Calculated properties

According to HSE06, TiRuIrSn in #44 has a volume of 15.4 Å³/atom.
At the PBEsol level, ZnIr2Sn2 in P-3m1 shows a volume of 17.9 Å³/atom.